DFT-PBE predicts that NaBaZrBiO6 (P4/nmm) has a calculated band gap of 1.2 eV.